DFT results

Formula & Symmetry & System & Theory & Remark & Result \\
\hline
(O2)_i in a-InZnO (In:Zn = 1:1) & - & at a site beside a void where it rests at charge 0 as a triplet O2 molecule, with O bonded to Zn at 2.39 Å, and O bonded to Zn at 2.46 Å & HSE & a learned potential made the glass; not checked against measurements, and a related check on crystals missed; one site in one model; includes a lasting rearrangement of the glass & (0/-2) defect level below the bottom of the conduction band 0.44 eV; (-1/-2) defect level below the bottom of the conduction band 0.26 eV \\
adsorbed HF on Rh(111) & - & - & rev-vdW-DF2 & - & d(F–H) in the adsorbate 0.95 Å \\
the transition state of the gas-phase ligand exchange MoOF4 + SiH3N(CH3)2 → MoO(N(CH3)2)F3 + SiH3F & - & singlet path & ωB97X-V & - & d(Si–F) of the forming bond 1.79 Å; Mayer's bond order for the nascent silicon-fluorine bond 0.64 \\
free-standing (101) slab of polar orthorhombic (Pca21) Hf0.5Zr0.5O2 with 7 cation layers & - & bare faces, alternately stacked Hf and Zr planes, polar direction parallel to c & r2SCAN+rVV10 & not checked against measurements; the k-mesh can miss a band edge & ionization potential (IP) on the positive-polarization side 4.76 eV; ionization potential of the negatively polarized surface 6.67 eV; EA of the positively polarized surface 1.83 eV; electron affinity E_vac − EC on the side with negative bound polarization charge 3.74 eV; calculated band gap (counting any surface states) 2.93 eV \\
GaP & F-43m & Ca on Ga's site at the intrinsic stacking fault on (111), charge -1, relative to its site in the bulk on the polar fault's lower-energy side & HSE06 on r2SCAN geometries (VASP) & not checked against measurements; uncertain by about 0.005 eV from the potential step across the fault & E_seg (hexagonal stacking, 0.4 Å from the fault midplane toward the cation face) -0.178 eV; site energy E_site in hexagonal (ABA) stacking at a distance of 2.8 Å from the central plane of the fault in the anion-face direction -0.051 eV \\
amorphous oxide of In and Ga in the atomic ratio 3:1 & - & In atom (neighbours O at 2.04, 2.04, 2.06 and 2.20 Å; nearest metal Ga at 3.20 Å; 2.06 Å from the defect) at an O vacancy (charge +1; the missing O was bonded to 3 In and 1 Ga; nearest metals Ga at 1.9 Å, In at 2.1 Å, In at 2.4 Å, In at 2.5 Å and In at 3.7 Å) & HSE06 on r2SCAN geometries & a learned potential made the glass; this form is never the stable one in HSE06 & site-projected s spin magnetisation (PAW sphere) 0.018 electrons; p component of the local spin magnetization in the PAW sphere 0.022 electrons; d component of the site-projected spin magnetisation (PAW sphere) 0.012 electrons \\
gaseous [GaBr3]2 & - & name: gallium tribromide dimer & ωB97M-V//ωB97X-D3(BJ) & - & Br 4p character of the excess-electron orbital in the rearranged anion 57 %; Ga 4p character of the excess-electron orbital in the rearranged anion 20 %; Ga 4s character of the excess-electron orbital in the rearranged anion 13 %; residual weight of the rearranged anion's excess-electron orbital after projection onto the occupied free-atom shells 9 %; root-mean-square radius of the orbital occupied by the excess electron in the rearranged anion 2.6 Å \\
silicon(IV) oxide (SiO2) & P3121 & α-quartz structure, uniaxial tension along [2-1-10], all other stress components relaxed & r²SCAN & past the first instability in r2SCAN & smallest silicon–oxygen separation at maximum stress between atoms that were neighbours at zero strain 1.62 Å; longest Si-O distance at maximum stress among pairs that are neighbours in the undeformed lattice 1.85 Å \\
adsorbed C2H5 on the Ru/Si-terminated (110) surface of CsCl-type RuSi & - & - & RPBE//rev-vdW-DF2 & the same calculation in rev-vdW-DF2 missed its lab check & energy of formation from CH4(g) and H2(g) 1.81 eV \\
antipolar Pbca phase of HfO2 with 6.25% of the cations replaced by La, another 6.25% by Sc and 3.12% of the O atoms removed for charge compensation & - & zero external stress, random alloy modelled by one Hf28La2Sc2O62 SQS & HSE06 on r2SCAN+rVV10 geometries & not checked against measurements & highest occupied level relative to that of the polar Pca2_1 phase, aligned at the anions -0.09 eV; lowest unoccupied level relative to that of the polar Pca21 phase, aligned at the anions 0.04 eV \\
Cr(111)/Pca2_1-Hf0.5Zr0.5O2(111)/Cr(111) junction in short circuit & - & 6 cation planes thick, ordered alloy, bcc Cr strained to fit the film, abrupt single-domain model, polarization counted from cubic fluorite, at the interface that the polarization points toward & r2SCAN+rVV10 & not checked against measurements; the electrode is strained by up to 6.0% & film–electrode spacing, measured from the outermost cations to the first electrode plane 2.41 Å; first-layer buckling of the electrode 0.09 Å; QTAIM charge per unit area on the closer half of the electrode 0.33 e/nm²; mean Bader charge q_Bader of the film's outermost O -1.34 e; maximum protrusion of film oxygen beyond the film's outermost cations 1.05 Å \\
clean Cu(111) & - & HfCl4 adsorbed on a full inhibitor layer of 1-hexyne (bound by BuCCH → C6H9* + ½ H2; 6.1 per nm²), less one molecule per cell,, 1.48 nm² periodic slab model & transition-state theory on r2SCAN+rVV10 & not checked against measurements; the adsorbed precursor has a lower state, perhaps behind a barrier; with estimated vibrations & Ea(molecular desorption, 250 °C) in the Arrhenius rate law 0.43 eV; log10 of the desorption prefactor of the molecularly adsorbed species in s⁻¹ at 250 °C 16.5; log10 of the rate coefficient for molecular desorption in s⁻¹ at 150 °C 11.3; log10 of the rate coefficient for molecular desorption in s⁻¹ at 250 °C 12.3; log10 of the rate coefficient for molecular desorption in s⁻¹ at 350 °C 12.9 \\
HfCl4 adsorbed on hydroxylated β-Ga2O3(010), with 5.8 terminal OH and 5.8 bridging OH per nm² & - & coverage 0.73 per nm², intact & rev-vdW-DF2//r2SCAN+rVV10 & not checked against measurements & adsorbate binding energy Eb (more negative = stronger binding) -2.13 eV \\
the gas-phase reaction Sn(nPr)4 → Sn(nPr)3 + nPr & - & - & PBE0-D3(BJ) & - & reactant Sn-C distance to the leaving group 2.169 Å; total WMBO to the leaving ligand 0.86; reciprocal of the compliance constant of the bond that breaks 196 N/m; sum of Bader atomic charges over the leaving ligand in the reactant -0.38 e; vertical electronic dissociation energy (unrelaxed fragments) 316 kJ mol⁻¹ \\
bixbyite diindium trioxide & - & point defect Cr_{In}, charge +1, spin 1, on the In site with 6 O at a mean 2.19 Å, about C2 symmetry, nucleus: In with 6 O at 2.16 to 2.30 Å, 3.79 Å from the atom with the most spin, mean of 2 alike & HSE & - & e²Qq/h of ¹¹⁵In 171 MHz; asymmetry of the EFG tensor 0.51; site spin magnetisation (Voronoi-cell integration) 0.001 electrons; l = 0 projected spin population in the atom's PAW sphere 0.001 electrons \\
gas-phase dissociative electron attachment e⁻ + InMe2(dmae) → InMe2 + dmae⁻ & - & dmae: 2-dimethylaminoethoxo & PBE0-D3(BJ)//ωB97X-D3(BJ) & not checked against measurements & thermodynamic threshold energy at 0 K 2.20 eV \\
splitting of CHCHCH* into C2H2* and CH* on the NiSi2(111) surface with silicon as the outermost layer & - & - & harmonic transition-state theory on RPBE//rev-vdW-DF2 & - & log10 k_fwd (s⁻¹) at 200 °C -12.8; log10 k_fwd (s⁻¹) at 300 °C -8.3; log10 k_fwd (s⁻¹) at 400 °C -5.1; log10 of the backward rate constant in site⁻¹ s⁻¹ at 300 °C and unit coverages 2.2 \\
monoclinic (P21/c) ZrO2 & - & clamped to the polar phase's (001) plane at -3% biaxial strain, in its own lowest orientation & r2SCAN+rVV10 & - & effective coordination number of Zr 6.6; average bond length lav of Zr 2.115 Å; effective coordination number of O 3.4; average bond length lav of O 2.114 Å \\
amorphous oxide of In and Ga in the atomic ratio 1:2 & - & O atom (neighbours Ga at 1.85 Å (which has 4 O), Ga at 1.87 Å (4 O), Ga at 1.91 Å (4 O); 2.35 Å from the defect) at an O vacancy (charge +2; the missing O was bonded to 4 Ga; nearest metals Ga at 2.1 Å, Ga at 2.1 Å, Ga at 2.1 Å, Ga at 2.2 Å and Ga at 3.3 Å) & HSE06 ΔSCF on r2SCAN geometries & not checked against measurements; a learned potential made the glass; without the cell's charged background, about 0.2 eV higher per unit of positive charge & O 1s core-level binding energy shift relative to the O average in the defect-free film 1.15 eV \\
reaction Al(CH3CH(CH2)CH3)2(CH3O)* → Al(CH3CH(CH2)CH3)(CH3O)* + CH3CH(CH2)CH3* on Al-terminated Al3Ta(110) & - & - & harmonic transition-state theory on r2SCAN+rVV10//rev-vdW-DF2 & the same calculation in rev-vdW-DF2 missed its lab check on barriers; a bond is so stretched that an adsorbate may be little more than its pieces; the path may not begin at the reactant's pose & log10 k_fwd (s⁻¹) at 200 °C 10.2; log10 k_fwd (s⁻¹) at 300 °C 10.5; log10 k_fwd (s⁻¹) at 400 °C 10.7 \\
6-layer stack of H-MoTe2 in AbA BcB CaC AbA BcB CaC stacking & - & atomic planes listed from the bottom, A/B/C for anions and a/b/c for cations & r2SCAN+rVV10 & not checked against measurements & Ev(Γ) vs. top-surface vacuum level -5.062 eV; VBM weight on layer 1 from the bottom 0.00 %; VBM weight on layer 2 from the bottom 0.00 %; VBM weight on layer 3 from the bottom 3 %; VBM weight on layer 4 from the bottom 22 %; VBM weight on layer 5 from the bottom 52 % \\
W(NtBu)2(NMe2)2 adsorbed on bare monoclinic HfO2(-111) & - & molecularly adsorbed at 0.57 per nm² & r2SCAN+rVV10 & not checked against measurements & adsorbate binding energy Eb (more negative = stronger binding) -3.07 eV \\
EtNH2 adsorbed on bare Si(100), with buckled dimers (p(2×2)) & - & molecularly adsorbed at 0.85 per nm² & RPBE-D3//r2SCAN+rVV10 & the same calculation in r2SCAN+rVV10 missed its lab check & adsorbate binding energy Eb (more negative = stronger binding) -1.66 eV \\
Li2MgTl & Fm-3m & r2SCAN-relaxed structure & r2SCAN + SOC + Boltzmann transport with a constant mean free path & the same calculation in r2SCAN missed its lab check & effective carrier density derived from the magnitude of the averaged Hall coefficient at 295 K 6.00 ×10²² cm⁻³; carrier Hall mobility normalised to a mean free path of 1 nm at 295 K 0.837 cm²/(V s) \\
bare (110) face of NiAl & - & surface Al atom (bonded to 6 Ni and 2 Al, and to F and C of the adsorbate; 0.5 Å above the adsorbate-free surface's top heavy atom) beside reacted CF (split into C (on Al and Ni) and F (on Al)), adsorption density 1.08 nm⁻² & RPBE ΔSCF on r2SCAN+rVV10 geometries & its lab check passed, but had no case like this; its calibration, in a metal, may not carry over; other products may be lower & binding energy of the Al 2p3/2 photoemission line (zero at the Fermi level, calibrated using one measured line) 72.87 eV \\
antipolar orthorhombic (Pbca) ZrO2 with Y on 6.25% of the cation sites and compensating vacancies on 1.56% of the O sites, with the dopants filling adjacent cation planes in turn, normal to the polar phase's c axis & - & relaxed lattice, Zr30Y2O63 simulation cell & r2SCAN+rVV10 & - & smallest of the three pseudocubic lattice parameters 5.050 Å; median of the three pseudocubic lattice parameters 5.110 Å; largest of the three pseudocubic cell lengths 5.268 Å \\
amorphous-phase HfF4 & - & ligand transfer F* + HCl → Cl* + HF, which hands Cl to a top Hf atom (originally bonded to 6 F), in-plane supercell area: 1.39 nm2 & transition-state theory on rev-vdW-DF2//r2SCAN+rVV10 & r2SCAN+rVV10 missed its lab check on barriers; one site of one small amorphous model; the products lie above the transition state & log10 of the rate per empty site in s⁻¹ for gas-phase reactant at 1 Torr crossing the barrier at 150 °C 3.2; log10 of the rate per empty site in s⁻¹ for gas-phase reactant at 1 Torr crossing the barrier at 250 °C 3.0; log10 of the rate per empty site in s⁻¹ for gas-phase reactant at 1 Torr crossing the barrier at 350 °C 2.9; log10 of the surface reaction rate constant in s⁻¹ at 150 °C, from the adsorbed state 9.4; log10 of the surface reaction rate constant in s⁻¹ at 250 °C, from the adsorbed state 10.0; log10 of the surface reaction rate constant in s⁻¹ at 350 °C, from the adsorbed state 10.5 \\
bond-breaking step that turns adsorbed CH3OH into adsorbed CH3O plus hydrogen adatom on Co/Si-terminated CoSi(100) & - & - & RPBE//rev-vdW-DF2 & not checked against measurements & ΔrE for separately adsorbed species -0.35 eV \\
TlCu2Se2 & I4/mmm & r2SCAN-relaxed structure & r2SCAN + Boltzmann transport with a constant mean free path & this method missed its lab check; so anisotropic that a polycrystal's value can lie far from the mean & effective carrier density derived from the magnitude of the averaged Hall coefficient at 295 K 2.45 ×10²² cm⁻³; carrier Hall mobility normalised to a mean free path of 1 nm at 295 K 1.12 cm²/(V s) \\
wurtzite AlN alloyed with Sc at 8.33% of the cation sites & - & ε = +2% (biaxial), (0001) film, Al44Sc4N48 SQS supercell, collective wurtzite-to-wurtzite inversion via the layered-hexagonal geometry & LDA & the same calculation in r2SCAN+rVV10 missed its lab check; real films switch at far lower fields & intrinsic coercive field from max. dE/dP along the path, forward switching 22.3 MV/cm; intrinsic coercive field for backward switching, from the steepest slope of the energy path 22.4 MV/cm \\
C-type yttrium sesquioxide & - & point defect Cl_{O}, lowest-energy configuration for each charge state & HSE & not checked against measurements & lowest diagonal component of the elastic dipole tensor in its principal axes, for charge state +1 and a Fermi level at the valence band edge (positive if it swells the crystal) 5.1 eV; intermediate principal value of the elastic dipole tensor (positive = expansive) for charge state +1, Fermi level at the VBM 10.1 eV; largest eigenvalue of the defect force-dipole tensor at charge +1, with the Fermi level at the valence band edge (positive when the defect expands the lattice) 17.9 eV \\
arsenic–xenon neutral-atom pair in isolation & - & lowest-lying state found, central collision (b = 0), energy in the centre-of-mass frame & scalar-relativistic LDA & not checked against measurements & apsis of the collision at 1000 eV 0.671 Å; apsis of the collision at 3000 eV 0.473 Å \\